Simulation summary

At the HSE level, BeCd3S4 [P6_3mc, no. 186] shows a computed E_gap of 2.77 eV.
According to HSE, InHoS3 [R32, no. 155] (remark: 4f levels left out) has a computed E_gap of 2.25 eV.